* low-density amorphous InGaZnO4 (4.75 g/cm³), O atom (bonded to 1 In, 1 Ga and 1 Zn; 2.88 Å from the defect) at interstitial H (charge -1; as a hydroxyl; nearest metals Zn at 2.5 Å, Zn at 2.5 Å, Zn at 3.2 Å, Ga at 3.6 Å and In at 3.6 Å): LAK on r²SCAN geometries (remark: such values missed their lab check; a learned potential made the glass; metals trap two of the electrons, and in HSE06 such forms are almost never as stable as charge +1) NQCC C_Q for ¹⁷O 3.22 MHz